DFT results

r²SCAN+U shifted to the HSE06 gap run on CdV2O(PO4)2 (space group Pnma) finished: threshold energy for direct absorption of 10 per micrometer = 3.37 eV
r²SCAN shifted to the HSE06 gap run on Sc2(CN2)3 (space group C2/m) finished: threshold energy for direct absorption of 10 per micrometer = 4.34 eV
r²SCAN shifted to the HSE06 gap run on Rb3LiPtO4 (space group C2/c) finished: threshold energy for direct absorption of 10 per micrometer = 2.30 eV
r²SCAN+rVV10 shifted to the HSE06 gap run on C15H14CuIN6O2 (space group P-1) finished: threshold energy for direct absorption of 10 per micrometer = 4.70 eV